Calculated properties

crystal & symmetry & theory & ΔE_mix vs. P-1 Rb2Li2SiO4 and P-1 Cs2Li2SiO4 [meV/atom] \\
\hline
triclinic Li4RbCs3Si2O8 & No. 1 & GGA-PBEsol & -0.545 \\